First-principles data

crystal, space group, theory, result
Sc4AuZnGa2, R-3m, DFT-r2SCAN, scandium 3d occupation number per atom 1.9; barycentre of the filled part of the Sc 3d band referenced to the Fermi energy -2.07 eV; gold 5d occupation number per atom 9.5; barycentre of the filled part of the Au 5d band referenced to the Fermi energy -5.34 eV; zinc 3d occupation number per atom 9.9; barycentre of the filled part of the Zn 3d band referenced to the Fermi energy -7.54 eV
Ag3Al4, Imm2, DFT-r2SCAN, silver 4d occupation number per atom 9.8; barycentre of the filled part of the Ag 4d band referenced to the Fermi energy -5.78 eV; aluminum 3p occupation number per atom 2.3; barycentre of the filled part of the Al 3p band referenced to the Fermi energy -4.27 eV
UFeAl, "Amm2, no. 38", DFT-r2SCAN, aluminum 3p occupation number per atom 2.0; barycentre of the filled part of the Al 3p band referenced to the Fermi energy -2.76 eV
La4GeN2, "Cmcm, no. 63", DFT-r2SCAN, lanthanum 5d occupation number per atom 1.8; barycentre of the filled part of the La 5d band referenced to the Fermi energy -2.03 eV; lanthanum 4f occupation number per atom 0.2; barycentre of the filled part of the La 4f band referenced to the Fermi energy -2.00 eV; germanium 4s occupation number per atom 1.3; barycentre of the filled part of the Ge 4s band referenced to the Fermi energy -7.75 eV